First-principles data

According to ωB97M-V/SMD//B3LYP-D4 with no outer waters, Cd(C2O4)2(H2O)2²⁻ (aq) (distorted octahedral, singlet, ligand bound by 4 carboxyl O; ligand, in any protonation state: oxalate) has an IAO partial charge of Cd of 1.58 e, a mean intrinsic atomic orbital charge per oxalate ligand of -1.84 e, a mean q_IAO per H₂O ligand of 0.05 e and an IAO charge on the most positive H of 0.427 e.